Calculated properties

With r2SCAN, we obtain for La2Mg3N4 [P3m1] a ΔEf of -1.10 eV atom⁻¹.